Relaxed structures from a DFT study of interstitial Co at the perfect screw dislocation in Si (Fd-3m)

They can include metastable forms and reference structures, such as a clean host or a free molecule. Learned potentials proposed many of the starting structures, and made any amorphous part.

The defect in the dipole's cell (CoSi576, charge +1, net moment 1 μB), relaxed in r2SCAN:
577
Lattice="20.3435 -18.8596 1.9249 19.8426 18.8596 -1.9245 0 0 15.3992" pbc="T T T"
Si 28.891 9.82 -0.955
Si 13.283 8.963 -0.693
Si 26.659 9.074 -0.726
Si 13.277 6.608 -0.625
Si 15.503 9.769 -0.554
Si 24.412 13.011 -0.574
Si 17.764 5.874 -0.461
Si 24.443 5.928 -0.525
Si 19.974 9.039 -0.493
Si 22.195 9.844 -0.534
Si 15.503 12.127 -0.525
Si 22.189 12.204 -0.485
Si 19.982 6.681 -0.448
Si 17.721 12.931 -0.448
Si 17.792 3.519 -0.317
Si 17.701 15.287 -0.318
Si 19.911 16.103 -0.295
Si 13.571 -0.452 0.049
Si 15.736 0.362 -0.027
Si 39.058 0.383 0.006
Si 19.851 18.456 -0.048
Si 5.596 0.443 0.079
Si 28.829 0.52 0.132
Si 24.653 -3.504 0.393
Si 13.505 -2.811 0.361
Si 5.484 2.787 0.358
Si 34.42 3.423 0.423
Si 26.875 -2.697 0.536
Si 32.168 2.537 0.467
Si 11.319 -3.7 0.645
Si 7.716 3.51 0.608
Si 11.308 -6.019 0.72
Si 7.709 5.884 0.703
Si 29.144 -6.669 0.836
Si 30.024 6.669 0.834
Si 30.023 9.029 0.917
Si 9.055 -6.682 1.044
Si 9.924 6.652 1.05
Si 9.925 9.016 0.968
Si 31.356 -5.894 1.179
Si 27.787 5.972 1.167
Si 12.16 9.761 1.188
Si 25.547 9.852 1.242
Si 31.346 -3.514 1.27
Si 12.203 2.677 1.35
Si 27.787 3.645 1.278
Si 14.409 5.842 1.344
Si 25.545 12.217 1.302
Si 6.764 -2.662 1.377
Co 29.812 2.143 1.401
Si 16.631 6.642 1.439
Si 23.325 6.707 1.409
Si 16.626 8.999 1.386
Si 23.319 9.065 1.374
Si 18.846 9.804 1.43
Si 14.379 12.911 1.386
Si 4.546 -3.485 1.499
Si 33.582 -2.806 1.517
Si 25.591 2.785 1.541
Si 14.424 3.484 1.493
Si 21.106 5.903 1.484
Si 18.839 12.16 1.471
Si 21.057 12.967 1.462
Si 10.286 -0.549 1.603
Si 18.917 2.734 1.641
Si 21.129 3.545 1.622
Si 21.03 15.322 1.601
Si 33.459 -0.461 1.779
Si 25.517 0.435 1.845
Si 23.349 -0.384 1.917
Si 2.196 0.417 1.904
Si 12.405 0.353 1.884
Si 18.992 0.383 1.907
Si 35.687 0.351 1.903
Si 16.784 -0.432 1.956
Si 6.677 -0.338 2.026
Si 19.15 -16.125 2.182
Si 21.362 -15.308 2.201
Si 21.284 -3.541 2.209
Si 16.834 -2.786 2.187
Si 21.345 -12.952 2.335
Si 19.088 -6.706 2.34
Si 14.621 -3.588 2.291
Si 23.496 -2.726 2.255
Si 35.633 2.695 2.265
Si 4.358 3.575 2.284
Si 16.858 -12.243 2.378
Si 23.564 -12.148 2.409
Si 16.865 -9.876 2.427
Si 23.566 -9.789 2.441
Si 19.089 -9.067 2.384
Si 14.633 -5.944 2.422
Si 21.307 -5.898 2.35
Si 14.626 -13.057 2.473
Si 25.794 -6.625 2.513
Si 10.155 -2.772 2.512
Si 12.416 -9.09 2.624
Si 25.786 -8.981 2.578
Si 12.417 -6.742 2.631
Si 28.046 -3.487 2.579
Si 28.03 -5.857 2.702
Si 8.812 2.868 2.655
Si 31.068 3.579 2.686
Si 31.14 5.914 2.719
Si 8.711 0.563 2.931
Si 28.836 0.638 2.927
Si 28.894 9.828 2.901
Si 7.935 -5.864 3.036
Si 11.058 5.848 3.041
Si 32.507 -6.746 3.1
Si 26.669 6.705 3.149
Si 26.665 9.067 3.141
Si 7.946 -3.495 3.154
Si 30.245 -2.741 3.22
Si 11.06 3.482 3.183
Si 13.283 6.632 3.228
Si 13.278 8.993 3.16
Si 28.836 3 3.28
Si 24.443 5.93 3.33
Si 15.504 9.777 3.295
Si 22.192 9.837 3.312
Si 15.498 12.134 3.322
Si 24.409 13.001 3.263
Si 34.711 -3.592 3.437
Si 17.757 5.866 3.386
Si 19.977 6.675 3.398
Si 19.971 9.032 3.353
Si 22.188 12.196 3.361
Si 17.717 12.937 3.402
Si 36.924 -2.789 3.545
Si 3.395 -2.717 3.479
Si 15.564 2.696 3.474
Si 17.78 3.509 3.528
Si 24.465 3.574 3.46
Si 17.696 15.294 3.534
Si 22.252 2.766 3.565
Si 19.906 16.107 3.558
Si 26.787 -0.318 3.709
Si 3.243 -0.377 3.818
Si 36.872 -0.435 3.776
Si 15.607 0.354 3.831
Si 22.3 0.415 3.831
Si 32.496 0.36 3.84
Si 39.078 0.382 3.828
Si 19.834 18.458 3.823
Si 13.381 -0.459 3.931
Si 20.109 -0.403 3.859
Si 5.407 0.438 3.896
Si 22.491 -16.093 4.1
Si 18.013 -15.351 4.134
Si 17.956 -3.568 4.126
Si 20.167 -2.755 4.105
Si 24.648 -3.478 4.242
Si 13.491 -2.804 4.21
Si 30.386 -0.53 4.208
Si 5.472 2.796 4.208
Si 18 -12.993 4.278
Si 24.687 -12.93 4.335
Si 20.222 -12.183 4.268
Si 20.22 -9.824 4.31
Si 15.758 -6.723 4.334
Si 22.443 -6.655 4.299
Si 17.976 -5.924 4.259
Si 34.517 3.487 4.255
Si 13.539 -12.229 4.443
Si 15.759 -9.08 4.368
Si 22.443 -9.017 4.351
Si 24.666 -5.844 4.394
Si 26.87 -2.653 4.36
Si 32.299 2.677 4.404
Si 26.909 -12.148 4.507
Si 13.541 -9.879 4.507
Si 26.911 -9.793 4.518
Si 11.258 -3.526 4.459
Si 7.657 3.685 4.494
Si 11.266 -5.901 4.556
Si 7.669 6.004 4.568
Si 29.15 -6.683 4.689
Si 30.01 6.682 4.711
Si 29.141 -9.042 4.764
Si 9.93 9.024 4.819
Si 30.013 9.038 4.78
Si 9.05 -6.668 4.901
Si 9.921 6.666 4.894
Si 31.401 -6.014 5.01
Si 31.413 -3.692 5.079
Si 27.789 5.923 5.06
Si 12.16 9.772 5.061
Si 25.532 9.87 5.086
Si 6.773 -2.694 5.197
Si 12.212 2.647 5.227
Si 14.409 5.829 5.19
Si 16.627 8.995 5.232
Si 23.314 9.067 5.224
Si 25.532 12.226 5.152
Si 14.384 12.911 5.243
Si 4.552 -3.501 5.336
Si 14.432 3.466 5.347
Si 27.735 3.561 5.267
Si 21.098 5.906 5.332
Si 16.631 6.636 5.288
Si 23.316 6.709 5.258
Si 18.849 9.803 5.278
Si 18.844 12.161 5.316
Si 21.063 12.971 5.308
Si 33.599 -2.807 5.366
Si 25.534 2.782 5.418
Si 21.041 15.329 5.446
Si 8.691 0.532 5.451
Si 18.91 2.736 5.485
Si 21.121 3.55 5.466
Si 6.572 -0.37 5.73
Si 33.669 -0.446 5.673
Si 18.973 0.383 5.732
Si 25.694 0.439 5.667
Si 16.783 -0.435 5.758
Si 23.468 -0.374 5.762
Si 2.197 0.415 5.8
Si 35.834 0.361 5.762
Si 12.301 0.323 5.878
Si 19.155 -16.127 6.021
Si 21.369 -15.316 6.045
Si 16.827 -2.786 6.027
Si 14.616 -3.593 6.136
Si 21.293 -3.53 6.063
Si 23.509 -2.717 6.115
Si 35.675 2.701 6.109
Si 4.356 3.574 6.138
Si 21.35 -12.959 6.181
Si 16.881 -12.214 6.228
Si 19.1 -9.052 6.236
Si 19.096 -6.694 6.193
Si 21.315 -5.887 6.202
Si 14.659 -13.014 6.329
Si 23.57 -12.155 6.257
Si 16.878 -9.855 6.279
Si 23.566 -9.798 6.289
Si 14.633 -5.948 6.263
Si 25.792 -9.015 6.421
Si 12.408 -6.727 6.435
Si 25.789 -6.652 6.356
Si 28.016 -3.499 6.404
Si 8.819 2.754 6.362
Si 31.129 3.483 6.438
Si 12.406 -9.084 6.451
Si 28.014 -5.867 6.543
Si 10.164 -2.882 6.505
Si 31.135 5.853 6.559
Si 30.38 -0.587 6.701
Si 10.266 -0.576 6.781
Si 28.885 9.832 6.755
Si 7.918 -5.86 6.893
Si 30.266 -2.897 6.934
Si 11.041 5.843 6.884
Si 32.507 -6.734 6.992
Si 7.915 -3.495 7.032
Si 11.028 3.476 7.005
Si 26.64 6.749 6.981
Si 13.285 8.96 7.003
Si 26.649 9.094 6.979
Si 28.93 2.758 7.123
Si 13.279 6.605 7.072
Si 15.505 9.765 7.142
Si 24.411 13.012 7.122
Si 17.763 5.875 7.238
Si 24.431 5.933 7.178
Si 19.973 9.039 7.205
Si 22.195 9.845 7.164
Si 15.507 12.122 7.169
Si 22.189 12.204 7.214
Si 34.714 -3.594 7.289
Si 3.414 -2.718 7.321
Si 15.581 2.705 7.333
Si 24.427 3.577 7.332
Si 19.981 6.681 7.251
Si 17.723 12.93 7.25
Si 36.924 -2.787 7.404
Si 22.223 2.767 7.418
Si 17.792 3.52 7.382
Si 17.705 15.286 7.381
Si 19.914 16.103 7.403
Si 32.416 0.323 7.56
Si 22.292 0.413 7.64
Si 13.571 -0.451 7.748
Si 3.372 -0.374 7.676
Si 20.085 -0.404 7.687
Si 26.67 -0.372 7.714
Si 36.884 -0.437 7.673
Si 15.737 0.363 7.672
Si 39.069 0.385 7.702
Si 19.856 18.456 7.651
Si 5.596 0.442 7.777
Si 22.487 -16.091 7.958
Si 18.04 -15.34 7.983
Si 17.945 -3.564 7.973
Si 20.157 -2.755 7.952
Si 28.788 0.53 8.006
Si 18.014 -12.985 8.126
Si 20.231 -12.18 8.114
Si 22.441 -6.663 8.149
Si 17.968 -5.922 8.108
Si 24.649 -3.505 8.095
Si 13.505 -2.81 8.061
Si 5.481 2.786 8.058
Si 34.528 3.47 8.092
Si 24.688 -12.93 8.194
Si 20.225 -9.823 8.158
Si 15.753 -9.082 8.218
Si 22.445 -9.02 8.199
Si 15.748 -6.724 8.185
Si 24.663 -5.863 8.242
Si 26.869 -2.698 8.237
Si 32.31 2.647 8.21
Si 13.525 -12.229 8.292
Si 11.319 -3.698 8.345
Si 7.714 3.509 8.308
Si 26.903 -12.13 8.404
Si 13.524 -9.864 8.353
Si 26.908 -9.78 8.395
Si 11.307 -6.016 8.422
Si 7.708 5.883 8.402
Si 29.147 -6.674 8.534
Si 30.015 6.675 8.549
Si 29.144 -9.038 8.615
Si 30.021 9.035 8.624
Si 9.052 -6.673 8.749
Si 9.923 6.649 8.749
Si 9.925 9.012 8.667
Si 31.368 -5.922 8.875
Si 27.763 6.011 8.879
Si 12.163 9.748 8.887
Si 25.539 9.866 8.946
Si 31.368 -3.555 8.963
Si 12.203 2.678 9.05
Si 27.753 3.69 8.976
Si 14.409 5.843 9.044
Si 25.541 12.227 9.003
Si 6.763 -2.662 9.076
Si 16.631 6.642 9.139
Si 23.318 6.711 9.113
Si 16.626 8.999 9.086
Si 23.315 9.07 9.076
Si 18.846 9.804 9.13
Si 14.385 12.897 9.081
Si 4.545 -3.484 9.197
Si 33.593 -2.812 9.216
Si 25.567 2.794 9.245
Si 14.425 3.485 9.194
Si 21.101 5.905 9.186
Si 18.839 12.16 9.171
Si 21.056 12.967 9.162
Si 10.286 -0.547 9.303
Si 18.91 2.735 9.344
Si 21.118 3.547 9.329
Si 21.03 15.322 9.302
Si 33.504 -0.465 9.49
Si 23.341 -0.382 9.622
Si 2.199 0.416 9.603
Si 12.405 0.355 9.584
Si 18.991 0.383 9.608
Si 25.506 0.433 9.551
Si 35.72 0.355 9.6
Si 16.784 -0.432 9.655
Si 6.675 -0.337 9.725
Si 19.164 -16.123 9.876
Si 21.372 -15.306 9.899
Si 21.282 -3.54 9.909
Si 16.834 -2.785 9.887
Si 21.349 -12.951 10.033
Si 19.091 -6.7 10.039
Si 21.309 -5.895 10.05
Si 14.621 -3.588 9.991
Si 23.493 -2.725 9.956
Si 35.673 2.699 9.957
Si 4.356 3.574 9.986
Si 16.883 -12.221 10.075
Si 23.566 -12.148 10.108
Si 16.876 -9.861 10.126
Si 23.566 -9.79 10.14
Si 19.098 -9.058 10.083
Si 14.633 -5.944 10.122
Si 14.66 -13.026 10.166
Si 25.792 -6.63 10.211
Si 10.155 -2.769 10.213
Si 31.157 3.485 10.239
Si 12.415 -9.089 10.326
Si 25.786 -8.985 10.277
Si 12.417 -6.74 10.332
Si 28.043 -3.501 10.276
Si 28.029 -5.868 10.399
Si 8.811 2.869 10.355
Si 31.154 5.85 10.395
Si 28.807 0.561 10.514
Si 8.71 0.563 10.63
Si 28.893 9.834 10.603
Si 7.933 -5.857 10.739
Si 11.057 5.848 10.742
Si 32.514 -6.765 10.799
Si 28.917 2.867 10.807
Si 26.66 9.087 10.845
Si 7.945 -3.49 10.856
Si 30.261 -2.799 10.894
Si 11.059 3.482 10.883
Si 13.282 6.631 10.931
Si 26.656 6.733 10.855
Si 13.277 8.993 10.865
Si 24.439 5.934 11.033
Si 15.504 9.775 10.996
Si 22.19 9.839 11.015
Si 15.499 12.132 11.024
Si 24.407 13.003 10.968
Si 34.721 -3.611 11.129
Si 17.756 5.868 11.088
Si 19.975 6.676 11.101
Si 19.969 9.033 11.055
Si 22.186 12.197 11.063
Si 17.717 12.937 11.103
Si 36.928 -2.791 11.244
Si 3.395 -2.718 11.18
Si 15.563 2.697 11.177
Si 17.778 3.51 11.232
Si 24.457 3.578 11.168
Si 17.695 15.294 11.236
Si 22.247 2.768 11.269
Si 19.905 16.106 11.26
Si 26.777 -0.341 11.423
Si 3.242 -0.377 11.52
Si 36.886 -0.436 11.478
Si 32.525 0.344 11.521
Si 15.607 0.355 11.532
Si 22.296 0.416 11.536
Si 39.087 0.382 11.53
Si 19.833 18.457 11.529
Si 13.382 -0.459 11.631
Si 20.106 -0.402 11.561
Si 5.406 0.438 11.597
Si 22.488 -16.094 11.804
Si 18.041 -15.346 11.834
Si 17.955 -3.569 11.827
Si 20.166 -2.755 11.806
Si 30.411 -0.581 11.769
Si 24.643 -3.488 11.94
Si 13.491 -2.803 11.91
Si 5.47 2.796 11.91
Si 34.543 3.485 11.939
Si 18.01 -12.989 11.978
Si 24.685 -12.932 12.036
Si 20.228 -12.181 11.968
Si 20.223 -9.822 12.01
Si 15.757 -6.726 12.034
Si 22.441 -6.658 11.998
Si 17.976 -5.925 11.959
Si 32.336 2.674 12.035
Si 13.542 -12.242 12.136
Si 15.759 -9.084 12.067
Si 22.444 -9.018 12.051
Si 24.663 -5.851 12.094
Si 26.863 -2.67 12.058
Si 26.908 -12.152 12.207
Si 13.54 -9.888 12.204
Si 26.909 -9.798 12.218
Si 11.259 -3.524 12.159
Si 7.656 3.685 12.195
Si 11.267 -5.899 12.256
Si 7.668 6.004 12.269
Si 29.147 -6.692 12.388
Si 30.024 6.658 12.387
Si 29.138 -9.049 12.464
Si 9.929 9.024 12.52
Si 30.021 9.021 12.466
Si 9.051 -6.663 12.603
Si 9.921 6.666 12.595
Si 31.403 -6.039 12.706
Si 27.801 5.915 12.73
Si 31.415 -3.725 12.77
Si 27.793 3.551 12.827
Si 12.158 9.775 12.767
Si 25.532 9.873 12.794
Si 6.772 -2.692 12.899
Si 12.212 2.648 12.927
Si 14.408 5.829 12.893
Si 16.626 8.997 12.935
Si 23.313 9.068 12.926
Si 25.531 12.227 12.856
Si 14.382 12.908 12.946
Si 4.551 -3.499 13.039
Si 14.431 3.467 13.049
Si 21.099 5.906 13.034
Si 16.63 6.637 12.99
Si 23.317 6.71 12.962
Si 18.848 9.803 12.98
Si 18.843 12.162 13.018
Si 21.062 12.971 13.01
Si 33.603 -2.842 13.051
Si 25.58 2.785 13.097
Si 21.04 15.329 13.148
Si 8.69 0.533 13.152
Si 18.911 2.736 13.188
Si 21.123 3.55 13.172
Si 33.684 -0.493 13.347
Si 6.571 -0.369 13.431
Si 18.972 0.383 13.434
Si 25.702 0.439 13.373
Si 16.782 -0.435 13.459
Si 23.473 -0.372 13.463
Si 2.195 0.414 13.504
Si 35.831 0.353 13.457
Si 12.301 0.323 13.577
Si 19.151 -16.129 13.734
Si 16.827 -2.786 13.728
Si 21.365 -15.317 13.752
Si 14.616 -3.594 13.836
Si 21.296 -3.529 13.763
Si 23.512 -2.716 13.814
Si 35.632 2.688 13.832
Si 4.355 3.574 13.84
Si 21.349 -12.961 13.884
Si 16.885 -12.214 13.927
Si 19.101 -9.052 13.935
Si 19.096 -6.694 13.893
Si 21.316 -5.887 13.902
Si 14.666 -13.017 14.024
Si 23.568 -12.158 13.959
Si 16.88 -9.855 13.978
Si 23.564 -9.801 13.99
Si 14.633 -5.949 13.963
Si 31.17 3.486 14.036
Si 12.41 -9.088 14.147
Si 25.79 -9.019 14.121
Si 12.409 -6.731 14.133
Si 25.785 -6.658 14.055
Si 28.008 -3.512 14.098
Si 8.82 2.755 14.062
Si 28.009 -5.876 14.241
Si 10.164 -2.882 14.205
Si 30.379 -0.622 14.245
Si 31.153 5.848 14.243
Si 10.266 -0.576 14.481
Si 7.918 -5.859 14.594
Si 30.256 -2.908 14.604
Si 11.041 5.844 14.585
Si 32.501 -6.729 14.701
Si 7.916 -3.494 14.733
Si 28.978 2.756 14.686
Si 11.027 3.477 14.706
Si 26.66 6.723 14.67
Si 34.708 -3.598 14.991
Si 3.414 -2.718 15.023
Si 15.582 2.704 15.033
Si 24.461 3.573 15.017
Si 36.917 -2.788 15.105
Si 22.247 2.767 15.113
Si 32.394 0.26 15.19
Si 22.296 0.413 15.338
Si 3.372 -0.375 15.378
Si 20.088 -0.403 15.387
Si 26.693 -0.369 15.419
Si 36.869 -0.437 15.377
Si 22.486 -16.092 15.663
Si 18.01 -15.35 15.696
Si 17.947 -3.564 15.674
Si 20.16 -2.754 15.651
Si 18.003 -12.994 15.83
Si 20.223 -12.185 15.816
Si 22.44 -6.664 15.849
Si 17.969 -5.922 15.808
Si 24.688 -12.93 15.895
Si 20.221 -9.828 15.859
Si 15.754 -9.082 15.918
Si 22.442 -9.022 15.9
Si 15.749 -6.724 15.886
Si 24.663 -5.863 15.941
Si 13.533 -12.228 15.987
Si 26.903 -12.129 16.105
Si 13.528 -9.864 16.052
Si 26.908 -9.778 16.096
Si 29.143 -9.034 16.317
